Computed values

NbCo$_{2}$Zn [Fm$\bar{3}$m] was studied in optB88-vdW, where its magnetic moment equals 0.23 μB per atom.
Within r2SCAN meta-GGA, Ba$_{2}$AuIn$_{3}$ [Cm] is found to have a lowest optical phonon at the zone centre (negative if imaginary) of 31.37 cm⁻¹.
LaBN2 [R-3m] (-2.25% biaxial strain in the (10-10) plane, other dimensions held) was studied in M08-HX, where its calculated smallest direct gap equals 6.589 eV.
BaSeS [Cmcm] was studied in vdW-DF3-opt1, where its hole mass (harmonic mean over directions) equals 0.556 m_e.
Sr$_{2}$MnSnO$_{6}$ [I4/m] (-2.4% biaxial strain in the (001) plane) was studied in PET-OMat-S (machine-learned potential), where its lowest optical phonon at the zone centre (negative if imaginary) equals 92.99 cm⁻¹.
Within r2SCAN meta-GGA, ZrAuIn [P-6m2] is found to have a density of 10.96 g/cm³ and a mean distance to the nearest neighbour of 2.856 Å.
Cs$_{2}$CdH$_{4}$ [I4/mmm] was studied in r2SCAN meta-GGA (remark: doubtful), where its hole mass (harmonic mean over directions) equals 1.838 m_e.
Within HSE06 hybrid DFT, CdIrNiPb [F$\bar{4}$3m] (remark: doubtful: the cell is unstable against strain in DFT) is found to have an elastic constant C11 of 116.4 GPa, an elastic constant C12 of 153.8 GPa and an elastic constant C44 of 46.21 GPa.
Within DD-r2SCANH, vacancy-ordered double perovskite cesium hexachlorotellurate is found to have a calculated smallest direct gap of 4.935 eV.
Within N12, SrCaAuBi [F-43m] (remark: doubtful: the gap is so narrow that the bands may be crossed or inverted) is found to have a calculated band gap of 0.14 eV.
Within DFT (PBEsol), LuAu$_{5}$ [F$\bar{4}$3m] is found to have a density of 17.20 g/cm³, a mean distance to the nearest neighbour of 2.858 Å, a lattice constant a of 7.650 Å and a mean distance from the Lu site to its 16 nearest neighbours of 3.207 Å.
Pb$_{3}$Sn$_{3}$Se$_{2}$Te$_{4}$ [C2/m] (+1.5% biaxial strain in the (010) plane) was studied in SevenNet-0 (machine-learned potential), where its energy relative to the unstrained cell equals 2.938 meV/atom and its mean in-plane stress, positive in tension equals 0.934 GPa.
Within DFT (PBEsol), AcGaF$_{6}$ [R$\bar{3}$m] is found to have a bulk modulus of 108 GPa.
InGa2AlSb4 [R3m] was studied in r2SCAN meta-GGA, where its formation energy equals -0.22 eV per atom.
Within DFT (PBEsol), HfZr$_{2}$N [C2] (-1% uniaxial strain along [100]) is found to have a density of states within about 0.2 eV of the Fermi level of 0.597 states/eV per atom, an energy relative to the unstrained cell of 0.945 meV/atom and a uniaxial stress, positive in tension of -1.696 GPa.
SrY$_{2}$F$_{8}$ [C2/m] was studied in HLE16, where its mean electronic relative permittivity equals 2.206 and its long-wavelength refractive index (mean over directions) equals 1.485.